Computed values

Within r²SCAN+rVV10, Rb3Ag2SnCl9 in P-3m1 is found to have a calculated energy gap of 0.00 eV.

Within r2SCAN, CoIr in P4/mmm is found to have a CIELAB lightness L* of 90, an a* (CIELAB colour) of -1, a colour coordinate b* of 1 and a C*ab of 2.

NaGdSe2 in R-3m was studied in HSE06, where its calculated Eg^dir equals 2.64 eV.

CsRb2Pa3S8 in Cm was studied in HSE06, where its calculated energy gap equals 0.83 eV.